Calculated properties

Calculations on the cubic BAs (1 1 0) surface (F-43m) (20.4 Å thick film) with PBEsol+D3(BJ) (remark: doubtful: it includes the strain energy of another functional's geometry) yield a surface formation energy of 2.1 J/m^2.

Calculations on the orthorhombic Pd3 Ti2 (0 0 1) surface (Cmcm) (4.6 Å thick film) with GGA-PBE (remark: doubtful: it includes the strain energy of another functional's geometry) yield a surface formation energy of 1.6 J/m^2.

Calculations on the trigonal As1 Cd2 Cl1 (11-20) surface (P3m1) (4.4 Å thick film) with revPBE+D3(BJ) (remark: doubtful: it includes the strain energy of another functional's geometry) yield a surface formation energy of 0.4 J/m^2.

Calculations on the (010) surface of Au3Ag (C2/m) (7.2 Å film) with GGA-PBEsol yield a surface formation energy of 1.2 J/m^2.

Calculations on the (111) surface of L12 TiZn3 (Pm-3m) (11.1 Å film) with GGA-PBE (remark: doubtful: it includes the strain energy of another functional's geometry) yield a surface formation energy of 1.5 J/m^2.

With GGA-PBEsol, we obtain for the rhombohedral Au1 Ga1 Te2 (11-20) surface (R3m) (4.5 Å thick film) (remark: doubtful: it includes the strain energy of another functional's geometry) a surface formation energy of 0.1 J/m^2.

With LAK, we obtain for the (110) surface of RbNaF2 (P4/mmm) (13.2 Å film) (remark: doubtful: it includes the strain energy of another functional's geometry) a surface formation energy of 0.0 J/m^2.

Calculations on the (11-20) surface of BiAs (R3m) (8.4 Å film) with GGA-PBEsol (remark: doubtful: this method may have relaxed the cell to another structure than the given one) yield a surface formation energy of 0.5 J/m^2.